ordered Si0.5Ge0.5O2 (Cmmm, #65)
functional: rigid-ion Morse (force field)
bulk elastic modulus: 295 GPa